Simulation summary

Calculations on a neutral Zr-on-Ge antisite (next to 6 Hf) in ZrHfCGe [#187] (32-atom supercell, elemental reference states) with PET-MAD-S 1.6 (machine-learned potential) yield an E_form of 2.71 eV. With GGA-PBEsol, we obtain for neutral interstitial O in MnZnY₂O₆ [#12] (40-atom supercell, elemental reference states) an E_form of 3.02 eV. Calculations on a neutral vacancy on the In sublattice (5-fold site) in In₇Pd₂Ca [#139] (30-atom supercell, elemental reference states) with r2SCAN meta-GGA yield an E_form of 1.27 eV. Calculations on a neutral vacancy on the Pt sublattice (12-fold site) in TlPt₅As [#123] (28-atom supercell, elemental reference states) with GGA-PBEsol yield an E_form of 0.34 eV. With PET-OMAD-S (machine-learned potential), we obtain for a neutral vacancy on the Si sublattice (site 6 of 6) in SnSi₆ [#12] (42-atom host supercell, Sn-rich regime) an E_form of 1.64 eV. Calculations on a neutral Lu-on-Sr antisite (site 1 of 3) in Lu₄Sr₃O₉ [#146] (32-atom supercell, elemental reference states) with GGA-PBEsol yield an E_form of 0.96 eV. With HSE06 hybrid DFT, we obtain for a neutral vacancy on the Rh sublattice (5-fold site) in Sn₂Rh₂Sr [#129] (30-atom supercell, elemental reference states) (remark: doubtful: it includes the strain energy of another functional's geometry) an E_form of 1.48 eV. With r2SCAN meta-GGA, we obtain for a neutral vacancy on the Sr sublattice (site 1 of 2) in Ti₂TaSr₃O₉ [#164] (30-atom supercell, elemental reference states) an E_form of 3.84 eV. Calculations on a neutral vacancy on the Zn sublattice (site 2 of 2) in ordered Cd₀.₅Zn₀.₅Se [#160] (32-atom supercell, elemental reference states) with GGA-PBEsol yield an E_form of 3.09 eV. Calculations on a neutral In-on-Y antisite (site 3 of 4) in Y6ScInN8 [P2/m] (32-atom cell, from the pure elements) with MACE-MPA-0 (machine-learned potential) yield an E_form of 4.13 eV. Calculations on a neutral Y-on-Sb antisite (site 2 of 3) in Y₆AsSb₅ [#12] (36-atom supercell, elemental reference states) with DFT-LDA (remark: doubtful: it includes the strain energy of another functional's geometry) yield an E_form of 4.11 eV. Calculations on a neutral vacancy on the Cr sublattice in chromium selenide bromide (CrSeBr) [#156] (27-atom supercell, elemental reference states) with r2SCAN meta-GGA (remark: doubtful: it includes the strain energy of another functional's geometry) yield an E_form of 3.60 eV.